Simulation summary

LuN [Fm-3m], (001) surface, 7.1 Å film by GGA-PBE → EA 2.84 eV